Computed values

A substitutional Ti impurity at the Ge site in alpha-GeSe [Pnma] was studied in r2SCAN+rVV10, where its nearest-neighbour Ti–Se distance, charge state -2 equals 2.59 angstrom and its off-centre displacement of the Ti atom at charge -2 equals 0.82 angstrom. Within DD-RSH-CAM, a Ti interstitial in As2Se3 [C2/m] (remark: this charge state isn't settled) is found to have a nearest-neighbour Ti–Se distance, charge state -2 of 2.33 angstrom.